LDA on r2SCAN+rVV10 geometries run on free-standing (111) slab of cubic (Fm-3m) HfO₂ with 5 cation layers, double-sided H₂O adsorption, 2 per side per 44 Å² cell (remark: not checked against measurements; the film left that phase as it relaxed, and what it became depends on the search) finished: surface excess energy per unit area relative to the parent crystal and gaseous H₂O at 0 K, averaged over both sides = 0.090 J/m², energy above the monoclinic bulk (space group P21/c), with H₂O referenced to the free molecule at 0 K = 190.7 meV per cation
LDA on r2SCAN+rVV10 geometries run on a free-standing (011) film of 5 cation layers cut from polar orthorhombic (Pca21) ZrO2, polar axis c, bare (remark: not checked against measurements; includes the effect of the field from its faces' net charge; it may have no barrier to the lower form; only metastable) finished: surface excess energy per unit area relative to the parent crystal, averaged over both sides = 1.831 J/m², energy with respect to the bulk monoclinic (P21/c) phase = 905.0 meV per cation